Calculated properties

Crystal, Space group, Case, Functional, Remark, Result
mercury magnesium selenide HgMg3Se4, P-43m, -, LDA, -, directionally averaged hole effective mass (harmonic mean) 0.328 mₑ
CdHg4Se4Te, I-4m2, -, r2SCAN, -, formation enthalpy -0.34 eV per atom
scandium indium carbide ScInC, R-3m, -, r2SCAN, "doubtful: the cells may differ in a second way, such as a distortion that only some of them made, so their differences needn't come from the stated change", "mean density of states in a window of roughly ±0.2 eV centred on E_F 0.270 states/eV per atom; directionally averaged bare plasma frequency 4.171 eV; Drude plasma frequency for light polarized in the basal plane 4.245 eV; intraband plasma frequency ω_p (E ∥ c) 4.020 eV; bulk resistivity × MFP, directional mean 18.68 10⁻¹⁶ Ω m²; resistivity–mean free path product in the basal plane 18.34 10⁻¹⁶ Ω m²"
InSbGeSe4, R3m, -, r2SCAN+rVV10, -, V/N 25.0 Å^3/atom
lithium barium strontium phosphide Li2BaSrP2, P-3m1, -, N12, -, lowest ω_opt(Γ) (< 0 if imaginary) 72.90 1/cm
ZrS2, R-3m, -, rVV10, -, lowest ω_opt(Γ) (< 0 if imaginary) 19.93 1/cm
intermetallic Ti3WZn2, P4/mmm, -, r2SCAN, -, lattice parameter a 3.185 Å; c-axis lattice parameter 9.242 Å; crystallographic density D_x 8.114 g cm⁻³; mean nearest-neighbour (NN) spacing 2.718 Å; average distance d_avg from Ti to the 8 nearest atoms 2.729 Å
rubidium potassium thallium chloride RbK2TlCl4, P2/m, -, PBEsol, -, formation enthalpy -1.74 eV per atom
Ba3Mg2As4, C2/m, at 4.5 GPa, r2SCAN, -, theoretical electronic band gap 0.00 eV
ZnGeN2, I-42d, -, N12, -, θ_D^el 604.7 K
Al2BP2As, P3m1, (10-10) plane strained biaxially by -1.5%, r2SCAN, without LO-TO splitting, highest-frequency Γ mode without LO–TO splitting 719 1/cm
niobium vanadium nitride NbVN2, Imm2, -, SevenNet-l3i5 (machine-learned potential), without LO-TO splitting, highest-frequency Γ mode without LO–TO splitting 531 1/cm
gallium aluminum antimonide GaAl3Sb4, P-4m2, -, GW (G0W0 from HSE06), -, theoretical minimum direct band gap 1.787 eV
Lu3TaO7, C2221, on the lattice of La3TaO7, PBEsol, without LO-TO splitting, highest-frequency Γ mode without LO–TO splitting 773 1/cm
Na2ThBr5Cl, Cm, -, r2SCAN+D3(BJ)-ATM, -, "maximum phonon frequency at Γ (simulation cell) 254.4 1/cm; E_mix (ref. Na2ThBr6 and Na2ThCl6, both P-31m) 1.007 meV per atom"
eta-Mn3N2, I4/mmm, +3% biaxial strain in the (001) plane, r2SCAN, doubtful: two programs disagree under PBEsol, mean in-plane stress σ_∥ (positive = tensile) 8.479 GPa